DFT results

Task: estimate the r²SCAN+U+rVV10 result for Tl2VI4Br2 (C2/m, No. 12).
Answer: electron effective mass at 9° from the a axis 1.9 mₑ, electron effective mass me* at 9° from the (001) normal 4.1 mₑ and electron effective mass along b 4.6 mₑ

Task: estimate the r²SCAN+U result for AgNiF6 (P21/c).
Answer: electron effective mass along b 3.0 mₑ and conduction-band effective mass along a 9.5 mₑ

Q: What does r²SCAN give for KBeGaAs2 (C2/m)?
A: The electron effective mass along b is 0.12 mₑ, the effective electron mass m*e (∥ [101]) is 0.69 mₑ and the me* at 17° from [10−1] is 1.1 mₑ.

Task: estimate the r²SCAN+rVV10 result for Cs2HfSeS2 (Cmcm, No. 63).
Answer: c-axis electron effective mass 0.28 mₑ, conduction-band effective mass along a 2.4 mₑ and electron effective mass along b 10 mₑ

Task: estimate the r²SCAN+rVV10 result for (NO)(BrOF4) (Pnma, No. 62).
Answer: electron effective mass along b 4.8 mₑ and c-axis electron effective mass 12 mₑ

Task: estimate the r²SCAN result for Ag2HP3O9 (P-1, No. 2).
Answer: electron effective mass me* at 13° from the (001) normal 0.55 mₑ, electron effective mass at 3° from the a axis 0.62 mₑ and electron effective mass at 12° from the normal to the ac plane 0.81 mₑ

Task: estimate the r²SCAN+rVV10 result for Ba3MnU2S9 (P-3m1, No. 164).
Answer: ab-plane effective electron mass 2.7 mₑ

Q: What does r²SCAN+rVV10 give for NpI2Cl5 (P-1, No. 2)?
A: The me* at 8° from [101] is 0.28 mₑ and the effective electron mass m*e (∥ [110]) is 2.1 mₑ.

Task: estimate the r²SCAN+rVV10 result for AgRuF7 (P2_1/c, No. 14).
Answer: electron effective mass along b 0.98 mₑ

Q: What does r²SCAN give for CsBaInF6 (Imma)?
A: The conduction-band effective mass along a is 0.59 mₑ, the c-axis electron effective mass is 0.66 mₑ and the electron effective mass along b is 0.70 mₑ.

Task: estimate the r²SCAN result for Na2CeNpS4 (P2/m, No. 10).
Answer: me* at 10° from [10−1] 1.0 mₑ, me* at 11° from [101] 1.2 mₑ and electron effective mass along b 1.3 mₑ

Q: What does r²SCAN+rVV10 give for Na2HgOBr2 (Cmcm)?
A: The c-axis electron effective mass is 0.46 mₑ, the electron effective mass along b is 0.60 mₑ and the conduction-band effective mass along a is 0.72 mₑ.